{"formula": "amorphous phase of InGaZnO4 (3 K/ps quench)", "case": "O atom (bonded to 1 In and 2 Ga; 3.08 Å from the defect) at an O vacancy (charge 0; the missing O was bonded to 1 Ga and 2 Zn; nearest metals Ga at 1.4 Å, Zn at 1.8 Å, Zn at 1.9 Å, Ga at 2.9 Å and Ga at 3.0 Å)", "xc": "LAK on r2SCAN geometries", "remark": "such values missed their lab check; a learned potential made the glass", "quadrupole coupling C_Q of ¹⁷O [MHz]": 5.39}